Calculated properties

Within DD-PBE0 on HSE06 geometries, Mg on Si's site in diamond cubic Si (space group Fd-3m) (charge -1, spin 1/2, about C3v symmetry, nucleus: Si with 4 Si at 2.34 to 2.36 Å, 6.17 Å from the atom with the most spin, mean of 3 alike) (remark: the isotropic part lacks core polarization) is found to have a ²⁹Si isotropic hyperfine coupling constant of -4.41 MHz and a b(²⁹Si) (A∥ = a + 2b) of -2.62 MHz.